## Co7Ni3 (C2/m)
DFT (PBEsol) results
density of states N(E) averaged over approximately EF ± 0.2 eV: 1.052 states/eV per atom
electron spin polarization in an energy window around EF: -70.33 %
maximum local spin moment: 1.688 Bohr magnetons

## hexagonal InYZn (P63/mmc, No. 194)
DFT (r2SCAN) results
density of states N(E) averaged over approximately EF ± 0.2 eV: 0.499 states/eV per atom
relative energy vs. the C2/m polymorph: -17.21 meV atom⁻¹